Q: What does r2SCAN meta-GGA give for TaGa2 (space group P63/mmc)?
A: The heat of formation is -0.02 eV per atom.

Q: What does r2SCAN+rVV10 give for TiBr4 (space group P21/c)?
A: The density is 3.59 g/cm3, the energy relative to competing phases is -180 meV per atom and the cohesive energy (E_coh) is 3.50 eV per atom.
As measured, it has a density of 3.33 g/cm³ (monoclinic). As measured, TiBr4 (Pa-3) has a cohesive energy of 3.13 eV per atom (heats of formation).

Q: What does r2SCAN meta-GGA give for Pb8Mn11 (space group Pnma, No. 62)?
A: The heat of formation is 0.18 eV per atom.

Task: estimate the DFT (PBEsol) result for GaNi2Lu2Ge3 (space group Amm2, No. 38).
Answer: heat of formation -0.68 eV per atom